{"compound": "rhombohedral Al4C3", "space_group": "R-3m", "system": "under biaxial strain of -1.5% in the (0001) plane", "method": "hybrid DFT (HSE06)", "calculated min. direct gap [eV]": 2.938}
{"compound": "Fe2CuNi5", "space_group": "Pmmm", "method": "DFT-PBE", "N(E) within ~0.2 eV of E_F [states/eV per atom]": 0.762, "spin polarisation near the Fermi level [%]": -54.47, "highest spin magnetic moment among all atomic sites [μB]": 2.916}
{"compound": "Sn6O", "space_group": "P-31m", "system": "at 4 GPa", "method": "DFT-PBEsol", "mean atomic volume [Å3/atom]": 22.2}
{"compound": "Cu2MnSnSe4", "space_group": "Fmm2", "method": "hybrid DFT (HSE06)", "highest spin magnetic moment among all atomic sites [μB]": 4.438}